Simulation summary

HSE06 predicts that NaBaP3O6N3H3 (space group No. 12) has a calculated band gap of 6.59 eV. HSE06 predicts that RbAgScCl6 (space group No. 5) has a calculated band gap of 1.48 eV. HSE06 predicts that CrBAsO (space group Pmc21) has a calculated band gap of 0.00 eV. HSE06 gives KSbF6 (space group Ia-3) a calculated band gap of 7.79 eV. r2SCAN+rVV10 predicts that BaEu2I6 (space group No. 162) has a calculated band gap of 1.35 eV. HSE06 predicts that YSnTe (space group P4/nmm) has a calculated band gap of 0.00 eV. HSE06 predicts that Y3AsP2 (space group No. 139) has a calculated band gap of 0.00 eV. r2SCAN predicts that Ba3Pd3Ga8 (space group No. 71) has a calculated band gap of 0.00 eV. HSE06 gives CaV2O4 (space group P1) a calculated band gap of 2.16 eV. Measurements on CaV2O4 (Pnma) find an optical gap of 0.07 eV (onset of optical conductivity, optical conductivity from reflectivity). HSE06 gives Ca2TaMoO6 (space group No. 12) a calculated band gap of 2.40 eV. HSE06 predicts that Ba2ZnSnS5 (space group Cmc21) has a calculated band gap of 1.48 eV. HSE06 predicts that inverse perovskite Sr3GeO (space group No. 62) has a calculated band gap of 0.73 eV. r2SCAN+rVV10 gives PtAu2Bi6 (space group No. 162) a calculated band gap of 0.00 eV. HSE06 predicts that Cs3Re2OCl10 (space group I4/mmm) has a calculated band gap of 1.30 eV. HSE06 predicts that SrAu2P4 (space group No. 70) has a calculated band gap of 0.38 eV. HSE06 predicts that BiCuSF2 (space group No. 63) has a calculated band gap of 2.82 eV. HSE06 gives Ag2MgNpS4 (space group P2/m) a calculated band gap of 1.82 eV. HSE06 predicts that CsErNb6Br18 (space group P-31c) (remark: 4f levels left out) has a calculated band gap of 1.37 eV. HSE06 predicts that Cs2La2CeS6 (space group C2/m) has a calculated band gap of 2.54 eV. HSE06 gives AgMg(CO3)2 (space group No. 2) a calculated band gap of 1.99 eV. r2SCAN predicts that Ag2TiV2Se6 (space group C2/m) has a calculated band gap of 0.00 eV. HSE06 predicts that Tl2UTe3O12 (space group No. 166) has a calculated band gap of 0.00 eV. HSE06 predicts that KNaVSe3 (space group C2/c) has a calculated band gap of 1.12 eV. GW (G₀W₀@r2SCAN) gives gamma-yttrium pyrosilicate a calculated band gap of 7.76 eV. HSE06 gives ordered Ga0.75Al0.25P (space group No. 121) a calculated band gap of 2.28 eV. r2SCAN gives Ba20Ga5Rh7O44 (space group No. 6) a calculated band gap of 0.00 eV. HSE06 gives Na4PbSi2Se6 (space group No. 5) a calculated band gap of 2.72 eV. HSE06 gives lead chlorobromide (space group No. 166) a calculated band gap of 3.48 eV. r2SCAN+U predicts that Mn2F5 (space group C2/c) has a calculated band gap of 0.00 eV. HSE06 predicts that TiSeS (space group No. 160) has a calculated band gap of 0.12 eV. HSE06 predicts that ordered Cs0.25Rb0.75Br (space group No. 221) has a calculated band gap of 5.39 eV. r2SCAN gives MnCoCuGa (space group No. 216) a calculated band gap of 0.00 eV.